{"compound": "Mo(110) (clean)", "system": "band of the symmetric Mo-Si stretch of SiH bonded to three Mo (one mode per cell) at the reacting site before the step SiH3* → SiH2* + H* (earlier: SiH4 dissociates at its bond to H), 1.1 nm² cell", "method": "rev-vdW-DF2", "remark": "such values missed their lab check in r2SCAN+rVV10", "harmonic wavenumber [cm-1]": 359}
{"compound": "H-terminated Ge(111) (one H per surface Ge atom)", "system": "gain peak (mostly the umbrella of CH3 bonded to N) in the infrared difference spectrum (after less before, reacting groups only, field normal to the surface, 20 cm-1 line width) of the step Ge-H* + Hf(NMe2)4 → Ge-Hf(NMe2)3* + HNMe2, 1.2 nm² cell", "method": "r2SCAN+rVV10", "remark": "the product may have lower forms", "harmonic wavenumber [cm-1]": 1420}
{"compound": "Q³ α-cristobalite SiO2(101) surface (4.9 SiOH nm⁻²)", "system": "band of the Al-O stretch of O bonded to Al and Hf (mixed with the Hf-O stretch of OH bonded to Hf; one mode per cell) at the reacting site after the step Hf-O-H* + AlMe3 → Hf-O-AlMe2* + CH4 (earlier: HfCl4 binds at O-H and loses Cl as HCl, then H2O replaces the grafted group's Cl with OH, releasing HCl (three times)), 1.6 nm² cell", "method": "DFT (PBEsol)", "remark": "such values missed their lab check in r2SCAN+rVV10; the product may have lower forms; less sure, as it couples to atoms that were held", "harmonic wavenumber [cm-1]": 637}
{"compound": "hydroxylated monoclinic HfO2(001) (bridging OH density 7.6 nm⁻²)", "system": "band of the bend of OH bonded to three Hf (the higher in wavenumber of 2 such; one mode per cell) at the reacting site before the step O-H* + O-HfCl3* → (O)2HfCl2* + HCl (earlier: HfCl4 binds at O-H and loses Cl as HCl; one surface proton had also moved), 1.1 nm² cell", "method": "r2SCAN+rVV10", "remark": "such values missed their lab check in r2SCAN+rVV10", "harmonic wavenumber [cm-1]": 798}